Computed values

- Fe5V2SiB2 (P4/mbm): DFT-r2SCAN plasma frequency ω_p 2.16 eV, root mean square (RMS) electron velocity on the Fermi surface 2.54 ×10⁵ m/s, electrical resistivity times electron MFP 28.5 ×10⁻¹⁶ Ω m², lowest plasma frequency ω_p 1.24 eV, largest principal value of ω_p 3.31 eV, product of bulk resistivity and mean free path (ρ_0λ) along the optimal axis 13.2 ×10⁻¹⁶ Ω m²
- Ca2Pt4SnSb3 (P-4m2): DFT-r2SCAN plasma frequency ω_p 4.68 eV, root mean square (RMS) electron velocity on the Fermi surface 6.26 ×10⁵ m/s, electrical resistivity times electron MFP 14.9 ×10⁻¹⁶ Ω m², lowest plasma frequency ω_p 3.99 eV, largest principal value of ω_p 4.99 eV, product of bulk resistivity and mean free path (ρ_0λ) along the optimal axis 13.5 ×10⁻¹⁶ Ω m²
- PdBaO2 (P4/mmm): DFT-r2SCAN plasma frequency ω_p 2.89 eV, root mean square (RMS) electron velocity on the Fermi surface 3.74 ×10⁵ m/s, electrical resistivity times electron MFP 29.7 ×10⁻¹⁶ Ω m², lowest plasma frequency ω_p 1.03 eV, largest principal value of ω_p 3.47 eV, product of bulk resistivity and mean free path (ρ_0λ) along the optimal axis 22.4 ×10⁻¹⁶ Ω m²
- AuPd9Te2 (P4/mmm): DFT-r2SCAN plasma frequency ω_p 2.55 eV, root mean square (RMS) electron velocity on the Fermi surface 2.50 ×10⁵ m/s, electrical resistivity times electron MFP 22.4 ×10⁻¹⁶ Ω m², lowest plasma frequency ω_p 1.95 eV, largest principal value of ω_p 2.80 eV, product of bulk resistivity and mean free path (ρ_0λ) along the optimal axis 18.8 ×10⁻¹⁶ Ω m²
- Pt2PuGeH (Cmcm): DFT-r2SCAN plasma frequency ω_p 2.53 eV, root mean square (RMS) electron velocity on the Fermi surface 3.16 ×10⁵ m/s, electrical resistivity times electron MFP 25.4 ×10⁻¹⁶ Ω m², lowest plasma frequency ω_p 1.75 eV, largest principal value of ω_p 3.33 eV, product of bulk resistivity and mean free path (ρ_0λ) along the optimal axis 14.7 ×10⁻¹⁶ Ω m²
- SnRu2Y2 (C2/c): DFT-r2SCAN plasma frequency ω_p 2.06 eV, root mean square (RMS) electron velocity on the Fermi surface 3.66 ×10⁵ m/s, electrical resistivity times electron MFP 45.1 ×10⁻¹⁶ Ω m², lowest plasma frequency ω_p 1.72 eV, largest principal value of ω_p 2.20 eV, product of bulk resistivity and mean free path (ρ_0λ) along the optimal axis 37.6 ×10⁻¹⁶ Ω m²
- Eu2Li6P5 (I4/mmm): DFT-r2SCAN plasma frequency ω_p 1.47 eV, root mean square (RMS) electron velocity on the Fermi surface 2.34 ×10⁵ m/s, electrical resistivity times electron MFP 55.0 ×10⁻¹⁶ Ω m², lowest plasma frequency ω_p 1.06 eV, largest principal value of ω_p 1.64 eV, product of bulk resistivity and mean free path (ρ_0λ) along the optimal axis 44.1 ×10⁻¹⁶ Ω m²
- RhNbAs (Pnma): DFT-r2SCAN plasma frequency ω_p 2.78 eV, root mean square (RMS) electron velocity on the Fermi surface 2.74 ×10⁵ m/s, electrical resistivity times electron MFP 18.6 ×10⁻¹⁶ Ω m², lowest plasma frequency ω_p 2.66 eV, largest principal value of ω_p 2.96 eV, product of bulk resistivity and mean free path (ρ_0λ) along the optimal axis 16.7 ×10⁻¹⁶ Ω m²
- La4PtSn8 (Pmm2): DFT-r2SCAN plasma frequency ω_p 3.31 eV, root mean square (RMS) electron velocity on the Fermi surface 5.85 ×10⁵ m/s, electrical resistivity times electron MFP 27.8 ×10⁻¹⁶ Ω m², lowest plasma frequency ω_p 1.37 eV, largest principal value of ω_p 4.24 eV, product of bulk resistivity and mean free path (ρ_0λ) along the optimal axis 17.6 ×10⁻¹⁶ Ω m²
- Al3Pd2Sr2 (C2/m): DFT-r2SCAN plasma frequency ω_p 3.96 eV, root mean square (RMS) electron velocity on the Fermi surface 5.54 ×10⁵ m/s, electrical resistivity times electron MFP 19.4 ×10⁻¹⁶ Ω m², lowest plasma frequency ω_p 2.92 eV, largest principal value of ω_p 4.94 eV, product of bulk resistivity and mean free path (ρ_0λ) along the optimal axis 14.7 ×10⁻¹⁶ Ω m²
- AlCoTi (P6_3/mmc): DFT-r2SCAN plasma frequency ω_p 1.35 eV, root mean square (RMS) electron velocity on the Fermi surface 2.95 ×10⁵ m/s, electrical resistivity times electron MFP 80.6 ×10⁻¹⁶ Ω m², lowest plasma frequency ω_p 1.24 eV, largest principal value of ω_p 1.55 eV, product of bulk resistivity and mean free path (ρ_0λ) along the optimal axis 63.3 ×10⁻¹⁶ Ω m²
- TiCuAu2 (Pmmm): DFT-r2SCAN plasma frequency ω_p 4.39 eV, root mean square (RMS) electron velocity on the Fermi surface 5.26 ×10⁵ m/s, electrical resistivity times electron MFP 13.9 ×10⁻¹⁶ Ω m², lowest plasma frequency ω_p 3.44 eV, largest principal value of ω_p 5.28 eV, product of bulk resistivity and mean free path (ρ_0λ) along the optimal axis 9.52 ×10⁻¹⁶ Ω m²
- SnAg2BaGe (I4mm): DFT-r2SCAN plasma frequency ω_p 5.15 eV, root mean square (RMS) electron velocity on the Fermi surface 8.52 ×10⁵ m/s, electrical resistivity times electron MFP 16.2 ×10⁻¹⁶ Ω m², lowest plasma frequency ω_p 4.62 eV, largest principal value of ω_p 6.07 eV, product of bulk resistivity and mean free path (ρ_0λ) along the optimal axis 12.7 ×10⁻¹⁶ Ω m²
- AlGaRh2 (Pmma): DFT-r2SCAN plasma frequency ω_p 4.75 eV, root mean square (RMS) electron velocity on the Fermi surface 6.80 ×10⁵ m/s, electrical resistivity times electron MFP 17.1 ×10⁻¹⁶ Ω m², lowest plasma frequency ω_p 4.56 eV, largest principal value of ω_p 4.95 eV, product of bulk resistivity and mean free path (ρ_0λ) along the optimal axis 15.7 ×10⁻¹⁶ Ω m²
- Zn2RhMgSr (P4/mmm): DFT-r2SCAN plasma frequency ω_p 4.52 eV, root mean square (RMS) electron velocity on the Fermi surface 6.79 ×10⁵ m/s, electrical resistivity times electron MFP 18.4 ×10⁻¹⁶ Ω m², lowest plasma frequency ω_p 4.52 eV, largest principal value of ω_p 4.53 eV, product of bulk resistivity and mean free path (ρ_0λ) along the optimal axis 18.4 ×10⁻¹⁶ Ω m²
- NbBi12O20 (I23): DFT-r2SCAN plasma frequency ω_p 1.54 eV, root mean square (RMS) electron velocity on the Fermi surface 3.06 ×10⁵ m/s, electrical resistivity times electron MFP 66.7 ×10⁻¹⁶ Ω m²